{"compound": "SiB4CP4 (10-1)", "space_group": "Cm", "method": "r2SCAN+rVV10", "remark": "may be polar", "surface energy per unit area [J/m²]": 2.60}
{"compound": "Ta3AgBa4O12", "space_group": "R-3m", "method": "r²SCAN", "calculated Eg [eV]": 2.33}
{"compound": "ZnAg3O4", "space_group": "R-3m", "method": "HSE", "calculated minimum direct band gap [eV]": 1.22}
{"compound": "IrAl3Te6", "space_group": "P-31c", "method": "r2SCAN+rVV10", "ΔEf [eV per atom]": -0.34}
{"compound": "Ni3Pr3Sb4", "space_group": "I-43d", "method": "r²SCAN", "cell volume per atom [Å³/atom]": 22.8}
{"compound": "IrBaAs2", "space_group": "P21/m", "method": "r²SCAN", "cell volume per atom [Å³/atom]": 24.3}
{"compound": "Na12Ag3InCl16", "space_group": "Im-3m", "method": "r2SCAN+rVV10", "net magnetization [Bohr magnetons per atom]": 0.00}
{"compound": "Th2CeC6", "space_group": "C2/c", "method": "r²SCAN", "modulus of rigidity [GPa]": 47, "Young's modulus E [GPa]": 122}